Calculated properties

PBEsol run on ordered InSbP0.5As1.5 (Pmm2), on the lattice of In2Al2PAs3 finished: electronic density of states near the Fermi level (within about 0.2 eV) = 0.425 states/eV per atom
PBE run on Cu2NF (P-4m2), +1.5% biaxial strain in the (001) plane finished: electronic density of states near the Fermi level (within about 0.2 eV) = 0.348 states/eV per atom, avg. Fermi velocity vF = 3.371 10⁵ m/s, energy difference ΔE with respect to the unstrained lattice = 2.285 meV atom⁻¹, average in-plane stress (tensile positive) = 2.035 GPa
PBE run on La (Im-3m) finished: electronic density of states near the Fermi level (within about 0.2 eV) = 2.956 states/eV per atom, avg. Fermi velocity vF = 2.811 10⁵ m/s
optB88-vdW run on WMoAgAl5 (P4/mmm) finished: electronic density of states near the Fermi level (within about 0.2 eV) = 0.191 states/eV per atom
PBEsol run on Ti4C3N (Pm-3m) finished: electronic density of states near the Fermi level (within about 0.2 eV) = 0.221 states/eV per atom, Voigt–Reuss–Hill shear modulus = 207.1 GPa, isotropic Young's modulus in the Voigt–Reuss–Hill (VRH) scheme = 497.0 GPa, C11 = 580.5 GPa, C12 = 124.0 GPa, C44 = 194.1 GPa
PBE run on BiAsO4 (P-4m2), on the lattice of BiVO4 finished: electronic density of states near the Fermi level (within about 0.2 eV) = 0.487 states/eV per atom
PBEsol run on TaGe (I-4m2) finished: electronic density of states near the Fermi level (within about 0.2 eV) = 0.561 states/eV per atom, avg. Fermi velocity vF = 5.922 10⁵ m/s
r2SCAN run on fluorite-type CoSi2, -1% biaxial strain in the (001) plane finished: electronic density of states near the Fermi level (within about 0.2 eV) = 0.322 states/eV per atom, avg. Fermi velocity vF = 7.835 10⁵ m/s, energy difference ΔE with respect to the unstrained lattice = 1.780 meV atom⁻¹, average in-plane stress (tensile positive) = -2.323 GPa
r2SCAN run on Pd3AlPb2Br2 (Imm2), at 1.5 GPa finished: electronic density of states near the Fermi level (within about 0.2 eV) = 0.336 states/eV per atom
PBEsol run on Ba2TiRuO6 (P4/mmm), -3% biaxial strain in the (001) plane finished: electronic density of states near the Fermi level (within about 0.2 eV) = 0.332 states/eV per atom, max. atomic spin moment ms = 0.001 μ_B, average in-plane stress (tensile positive) = -13.37 GPa
PBEsol run on Pb2ZnTe3 (I4/mmm) (remark: doubtful) finished: electronic density of states near the Fermi level (within about 0.2 eV) = 0.089 states/eV per atom
PBEsol run on Pt3IrGe2Si2 (Pm), +3% biaxial strain in the (010) plane finished: electronic density of states near the Fermi level (within about 0.2 eV) = 0.258 states/eV per atom, energy difference ΔE with respect to the unstrained lattice = 17.31 meV atom⁻¹, average in-plane stress (tensile positive) = 5.957 GPa
r2SCAN run on NbSiP (P4/nmm), on the lattice of NbSiAs finished: electronic density of states near the Fermi level (within about 0.2 eV) = 0.239 states/eV per atom, Voigt–Reuss–Hill shear modulus = 77.46 GPa, isotropic Young's modulus in the Voigt–Reuss–Hill (VRH) scheme = 193.8 GPa, C11 = 275.8 GPa, C12 = 55.68 GPa, C13 = 52.81 GPa
r2SCAN run on rock-salt ZrN (Fm-3m), -1.5% biaxial strain in the (001) plane finished: electronic density of states near the Fermi level (within about 0.2 eV) = 0.319 states/eV per atom, avg. Fermi velocity vF = 10.47 10⁵ m/s, energy difference ΔE with respect to the unstrained lattice = 11.00 meV atom⁻¹, average in-plane stress (tensile positive) = -10.16 GPa
r2SCAN run on WAg (Pm-3m) finished: electronic density of states near the Fermi level (within about 0.2 eV) = 1.177 states/eV per atom, avg. Fermi velocity vF = 3.902 10⁵ m/s
TPSS run on MoP (F-43m) finished: electronic density of states near the Fermi level (within about 0.2 eV) = 0.695 states/eV per atom, avg. Fermi velocity vF = 2.766 10⁵ m/s, spin polarization around the Fermi energy = -46.45 %, max. atomic spin moment ms = 0.761 μ_B
r2SCAN+rVV10 run on ordered Sn2.5Ge0.5C2 (P3m1) (remark: doubtful) finished: electronic density of states near the Fermi level (within about 0.2 eV) = 0.126 states/eV per atom
r2SCAN run on WReTe4 (P-6m2) finished: electronic density of states near the Fermi level (within about 0.2 eV) = 0.523 states/eV per atom
vdW-DF-cx run on L12-ordered Fe3Pd finished: electronic density of states near the Fermi level (within about 0.2 eV) = 1.097 states/eV per atom, avg. Fermi velocity vF = 3.184 10⁵ m/s, spin polarization around the Fermi energy = -68.95 %, max. atomic spin moment ms = 2.681 μ_B
RPBE run on α-Ta2C (P-3m1) finished: electronic density of states near the Fermi level (within about 0.2 eV) = 0.229 states/eV per atom, avg. Fermi velocity vF = 4.539 10⁵ m/s
PBE+D3(BJ) run on WVSe4 (P-6m2), -0.75% uniaxial strain along [1-100] finished: electronic density of states near the Fermi level (within about 0.2 eV) = 0.259 states/eV per atom, spin polarization around the Fermi energy = -27.82 %, max. atomic spin moment ms = 0.837 μ_B, energy difference ΔE with respect to the unstrained lattice = 0.596 meV atom⁻¹, σ (uniaxial, tension positive) = -1.237 GPa
LDA run on HfNb2O6 (P-3m1) (remark: doubtful) finished: electronic density of states near the Fermi level (within about 0.2 eV) = 0.249 states/eV per atom
LDA run on D022-TiGa3 (I4/mmm), +0.8% biaxial strain in the (100) plane finished: electronic density of states near the Fermi level (within about 0.2 eV) = 0.355 states/eV per atom, avg. Fermi velocity vF = 5.556 10⁵ m/s
PBEsol run on layered LiNiO2, +0.8% biaxial strain in the (0001) plane finished: electronic density of states near the Fermi level (within about 0.2 eV) = 0.589 states/eV per atom, avg. Fermi velocity vF = 1.619 10⁵ m/s, spin polarization around the Fermi energy = 99.86 %, max. atomic spin moment ms = 0.736 μ_B, energy difference ΔE with respect to the unstrained lattice = 0.953 meV atom⁻¹, average in-plane stress (tensile positive) = 2.674 GPa
PBE run on δ2-MoN finished: electronic density of states near the Fermi level (within about 0.2 eV) = 0.466 states/eV per atom, avg. Fermi velocity vF = 7.078 10⁵ m/s
LAK run on TiWCP (P-6m2) finished: electronic density of states near the Fermi level (within about 0.2 eV) = 0.389 states/eV per atom
PBE run on IrPtGeSi (Pm), +3% biaxial strain in the (001) plane finished: electronic density of states near the Fermi level (within about 0.2 eV) = 0.191 states/eV per atom, energy difference ΔE with respect to the unstrained lattice = 23.70 meV atom⁻¹, average in-plane stress (tensile positive) = 7.685 GPa
vdW-DF-cx run on K2ReF4Cl2 (P4/mmm), at 4.5 GPa (remark: doubtful) finished: electronic density of states near the Fermi level (within about 0.2 eV) = 0.433 states/eV per atom
rSCAN run on ordered Hf0.4Ti0.6N (I4/mmm) finished: electronic density of states near the Fermi level (within about 0.2 eV) = 0.402 states/eV per atom
LDA run on BaCdPb2 (Amm2) finished: electronic density of states near the Fermi level (within about 0.2 eV) = 0.420 states/eV per atom, avg. Fermi velocity vF = 5.734 10⁵ m/s
PBEsol run on Heusler Co2MnGa (Fm-3m) finished: electronic density of states near the Fermi level (within about 0.2 eV) = 0.545 states/eV per atom, avg. Fermi velocity vF = 2.030 10⁵ m/s, spin polarization around the Fermi energy = 76.17 %, max. atomic spin moment ms = 2.658 μ_B, directionally averaged bare plasma frequency = 2.160 eV, direction-averaged ρλ = 26.05 10⁻¹⁶ Ω m²; vs expt.: ordered moment 3 μB (L21, for Mn)
PBEsol run on Mn2IrCoGe2 (P-6m2), -2% biaxial strain in the (0001) plane finished: electronic density of states near the Fermi level (within about 0.2 eV) = 0.725 states/eV per atom, spin polarization around the Fermi energy = -3.88 %, max. atomic spin moment ms = 2.567 μ_B, energy difference ΔE with respect to the unstrained lattice = 15.88 meV atom⁻¹, average in-plane stress (tensile positive) = -10.40 GPa